DFT results

Calculations on Mg_Al-H_i in alpha-Al2O3 [R-3c] (M_tot = 1 μ_B at q = -1, M_tot = 0 μ_B at q = -2, metastable state at q = -1) with r²SCAN (remark: one charge is never the lowest (negative U); the pair isn't bound at some charges; such values missed their lab check) yield an E(q = -1, R_eq of q = -2) − E(q = -1, R_eq of q = -1) of 2.41 eV, an electron–phonon coupling strength (Huang–Rhys factor) in charge state -1, from the geometry of charge state -2 of 42, an effective phonon energy ħΩ in charge state -1, along the -1/-2 configuration coordinate of 53 meV, an E(q = -2, R_eq of q = -1) − E(q = -2, R_eq of q = -2) of 2.40 eV, an electron–phonon coupling strength (Huang–Rhys factor) in charge state -2, from the geometry of charge state -1 of 41 and an effective phonon energy ħΩ in charge state -2, along the -1/-2 configuration coordinate of 54 meV.
Calculations on Au_Ti in rutile O2Ti [P42/mnm] (spin-polarized, total moment 0 μB at charge state +1 and 1 μB at charge state 0) with HSE06 (remark: one charge is never the lowest (negative U); depends on the cell's size; a lower state was found; such values missed their lab check) yield an E(q = +1, R_eq of q = 0) − E(q = +1, R_eq of q = +1) of 1.07 eV, an electron–phonon coupling strength (Huang–Rhys factor) in charge state +1, from the geometry of charge state 0 of 21, an effective phonon energy ħΩ in charge state +1, along the +1/0 configuration coordinate of 44 meV, an E(q = 0, R_eq of q = +1) − E(q = 0, R_eq of q = 0) of 1.07 eV, an electron–phonon coupling strength (Huang–Rhys factor) in charge state 0, from the geometry of charge state +1 of 22 and an effective phonon energy ħΩ in charge state 0, along the +1/0 configuration coordinate of 43 meV.
With HISS, we obtain for Al_Ga-V_Zn in indium gallium zinc oxide (InGaZnO4) [P2/m] (ordered cations, spin moment of 0 μB in the 0 charge state and 1 μB in the -1 charge state, with the 0 state in a metastable geometry) (remark: one charge is never the lowest (negative U); may be a broken-symmetry spin state; such values missed their lab check) an E(q = 0, R_eq of q = -1) − E(q = 0, R_eq of q = 0) of 1.15 eV and an E(q = -1, R_eq of q = 0) − E(q = -1, R_eq of q = -1) of 1.57 eV.
With DD-r²SCAN, we obtain for S_C in diamond (C) (spin-polarized, total moment 0 μB at charge state 0 and 1 μB at charge state -1) (remark: a lower electronic state was found; such values missed their lab check) an E(q = 0, R_eq of q = -1) − E(q = 0, R_eq of q = 0) of 0.24 eV, an electron–phonon coupling strength (Huang–Rhys factor) in charge state 0, from the geometry of charge state -1 of 3.3, an effective phonon energy ħΩ in charge state 0, along the 0/-1 configuration coordinate of 73 meV, an E(q = -1, R_eq of q = 0) − E(q = -1, R_eq of q = -1) of 0.22 eV, an electron–phonon coupling strength (Huang–Rhys factor) in charge state -1, from the geometry of charge state 0 of 3.1 and an effective phonon energy ħΩ in charge state -1, along the 0/-1 configuration coordinate of 70 meV.
With HISS, we obtain for Y_Hf-H_i in m-HfO2 (M_tot = 1 μ_B at q = -1, M_tot = 0 μ_B at q = -2, metastable state at q = -1) (remark: one charge is never the lowest (negative U); the pair isn't bound at some charges; such values missed their lab check) an E(q = -1, R_eq of q = -2) − E(q = -1, R_eq of q = -1) of 1.89 eV, an electron–phonon coupling strength (Huang–Rhys factor) in charge state -1, from the geometry of charge state -2 of 56, an effective phonon energy ħΩ in charge state -1, along the -1/-2 configuration coordinate of 30 meV, an E(q = -2, R_eq of q = -1) − E(q = -2, R_eq of q = -2) of 2.17 eV, an electron–phonon coupling strength (Huang–Rhys factor) in charge state -2, from the geometry of charge state -1 of 53 and an effective phonon energy ħΩ in charge state -2, along the -1/-2 configuration coordinate of 38 meV.
With r²SCAN, we obtain for Si_Hf in ordered Hf0.5Zr0.5O2 [Pc] (spin-polarized, total moment 1 μB at charge state -1 and 0 μB at charge state -2) (remark: a lower electronic state was found; such values missed their lab check) an E(q = -1, R_eq of q = -2) − E(q = -1, R_eq of q = -1) of 1.19 eV, an electron–phonon coupling strength (Huang–Rhys factor) in charge state -1, from the geometry of charge state -2 of 27, an effective phonon energy ħΩ in charge state -1, along the -1/-2 configuration coordinate of 38 meV, an E(q = -2, R_eq of q = -1) − E(q = -2, R_eq of q = -2) of 0.78 eV, an electron–phonon coupling strength (Huang–Rhys factor) in charge state -2, from the geometry of charge state -1 of 19 and an effective phonon energy ħΩ in charge state -2, along the -1/-2 configuration coordinate of 31 meV.
With r²SCAN, we obtain for Be_Ga-V_O in monoclinic Ga2O3 (CN(Ga site) = 6 O at 2.00 Å on average, CN(O site) = 3 Ga at 1.87 Å on average, total moment 1 μ_B in the 0 charge state and 0 μ_B in the -1 charge state, using the metastable structure of the 0 charge state) (remark: one charge is never the lowest (negative U); such values missed their lab check) an E(q = 0, R_eq of q = -1) − E(q = 0, R_eq of q = 0) of 1.08 eV, an electron–phonon coupling strength (Huang–Rhys factor) in charge state 0, from the geometry of charge state -1 of 34, an effective phonon energy ħΩ in charge state 0, along the 0/-1 configuration coordinate of 26 meV, an E(q = -1, R_eq of q = 0) − E(q = -1, R_eq of q = -1) of 1.28 eV, an electron–phonon coupling strength (Huang–Rhys factor) in charge state -1, from the geometry of charge state 0 of 33 and an effective phonon energy ħΩ in charge state -1, along the 0/-1 configuration coordinate of 33 meV.
Calculations on O on N's site next to a vacancy of N in beta-Si3N4 [P63/m] (on the N site with 3 Si neighbours at a mean 1.73 Å and the N site with 3 Si neighbours at a mean 1.74 Å, net spin 0 μB at charge -2 and 1 μB at charge -3) with r²SCAN (remark: such values missed their lab check) yield an E(q = -2, R_eq of q = -3) − E(q = -2, R_eq of q = -2) of 0.99 eV, an electron–phonon coupling strength (Huang–Rhys factor) in charge state -2, from the geometry of charge state -3 of 25, an effective phonon energy ħΩ in charge state -2, along the -2/-3 configuration coordinate of 34 meV, an E(q = -3, R_eq of q = -2) − E(q = -3, R_eq of q = -3) of 0.97 eV, an electron–phonon coupling strength (Huang–Rhys factor) in charge state -3, from the geometry of charge state -2 of 22 and an effective phonon energy ħΩ in charge state -3, along the -2/-3 configuration coordinate of 37 meV.